Calculated properties

formula  space group  case  theory  remark  result
AlInCu2S3Se  P1  -  PET-MAD-S 1.6 (machine-learned potential)  -  bulk modulus 71 GPa
HfWSe3Te  P3m1  -  r2SCAN+rVV10  -  formation energy -0.72 eV/atom
PtPdF6  R-3  +1% uniaxial strain along [0001], other dimensions held  DFT (r2SCAN)  doubtful  shortest distance from F to its first shell of neighbours 1.972 Å
Zn4MgS5  I-4m2  -  PET-MAD-S 1.6 (machine-learned potential)  without LO-TO splitting  highest zone-center phonon frequency 405 cm-1